Computed values

| Compound | System | Functional | Remark | Thermochemical threshold at 0 K [eV] |
|---|---|---|---|---|
| gas-phase dissociative ionization e⁻ + Ta(OMe)2 → Ta(OMe)⁺ + OCH3 + 2 e⁻ | - | r2SCAN-D4//ωB97X-D3(BJ) | not checked against measurements; a ground state's spin is unsure | 11.76 |
| electron-impact dissociative attachment of CoF2Cl gas forming CoFCl and F⁻ | - | B2GP-PLYP-D3(BJ)//ωB97X-D3(BJ) | not checked against measurements | -0.59 |
| gas-phase dissociative ionization e⁻ + Co(tBu-dad) → Co + tBu-dad⁺ + 2 e⁻ | tBu-dad: 1,4-di-tert-butyl-1,4-diazabutadiene | ωB97M-V//ωB97X-D3(BJ) | not checked against measurements; a ground state's spin is unsure | 10.44 |
| electron-induced dipolar dissociation of gaseous SeOBr into Br⁻ and SeO⁺ | - | PBE0-D3(BJ)//ωB97X-D3(BJ) | not checked against measurements | 8.79 |
| gas-phase ion-pair formation e⁻ + Ir(dmae)2 → Ir(dmae)⁻ + dmae⁺ (rearranged) + e⁻ | dmae: 2-dimethylaminoethoxo | ωB97M-V//ωB97X-D3(BJ) | not checked against measurements; a ground state's spin is unsure | 10.08 |
| the gas-phase dissociative ionization e⁻ + Mo(NtBu)(NH2) → Mo(NH2)⁺ + NtBu + 2 e⁻ | - | ωB97M-V//ωB97X-D3(BJ) | not checked against measurements | 11.30 |
| electron-induced dipolar dissociation of gaseous CoCl2(OH2) into Cl⁻ and CoCl(OH2)⁺ | - | B2GP-PLYP-D3(BJ)//ωB97X-D3(BJ) | not checked against measurements | 7.73 |
| the gas-phase dissociative electron attachment e⁻ + AlHMe → AlMe + H⁻ | - | B2GP-PLYP-D3(BJ)//ωB97X-D3(BJ) | not checked against measurements | 1.43 |
| gas-phase dissociative electron attachment e⁻ + c-C3F6 → C3F5 (SMILES F[C]1C(F)(F)C1(F)F) + F⁻ | parent molecule: hexafluorocyclopropane | r2SCAN-D4//ωB97X-D3(BJ) | not checked against measurements | 1.53 |
| gas-phase dissociative ionization e⁻ + BMe3(PH3) → BMe3⁺ + PH3 + 2 e⁻ | - | PBE0-D3(BJ)//ωB97X-D3(BJ) | not checked against measurements | 9.76 |
| the gas-phase dissociative electron attachment e⁻ + Mn(EtCp)2 → Mn(EtCp)⁻ + EtCp | - | ωB97M-V//ωB97X-D3(BJ) | not checked against measurements; a ground state's spin is unsure | 2.35 |
| NH2⁻ + CuCl fragmentation channel in DEA to gaseous CuCl(NH2) | - | PBE0-D3(BJ)//ωB97X-D3(BJ) | not checked against measurements; the double hybrid and the other functionals disagree | 1.88 |